Crystal & Symmetry & Functional & Magnetic anisotropy energy density K calculated with the r²SCAN functional [MJ/m³] & MCA energy per magnetic site at the r²SCAN level [meV] & Orbital magnetic moment of the most magnetic atom (r2SCAN) [μB] \\
\hline
Ca₂MgMn₂As₂O₂ & No. 139 & r2SCAN with spin-orbit coupling in second variation & 0.43 & 0.194 & 0.013 \\